{"formula": "orthorhombic SrPd2Pt2Ag", "sg": "Imm2", "xc": "WC", "remark": "doubtful: it includes the strain energy of another functional's geometry", "energy relative to the composition-weighted average of SrPd4Ag and SrPt4Ag in their F-43m forms [meV per atom]": -2.876}